Computed values

## V3O6(AsO4) in P-4m2
r2SCAN meta-GGA results
mean screening shift of O 1s: 1.20 eV

## Pb2P3O10 in Cm, element: O
r2SCAN meta-GGA results
mean screening shift of O 1s: 1.45 eV